Calculations on Cl occupying the oxygen site in underdense a-InGaZnO$_4$ (ρ = 4.75 g cm⁻³) (at an O site originally bonded to Ga at 1.83 Å, Zn at 2.00 Å, In at 2.06 Å) with HISS (remark: a learned potential made the glass; not checked against measurements; one site in one model) yield a Fermi level, counted upwards from the conduction band minimum, at which the ion takes two electrons and parts into a neutral O vacancy and a distant ion (charge +1) of -0.17 eV.